Simulation summary

compound & system & method & remark & order of magnitude, log10(k/s⁻¹), of the forward rate with zero-point vibrational energy correction at 125 °C & order of magnitude, log10(k/s⁻¹), of the forward rate with zero-point vibrational energy correction at 400 °C \\
\hline
SiO₂/Si(001) (model 2) & Si dangling bond (backed by three Si, a model of the Pb1 centre) near the interface, 1.1 Å into the Si from interface 2, total charge 0, reaction: Si• + HF → Si-F + H & RPBE + transition-state theory with a kT/h prefactor & one path at one site in one model; the released atom ends up bonded, not free; an end point may not be fully relaxed; not checked against measurements & 1.0 & 6.1 \\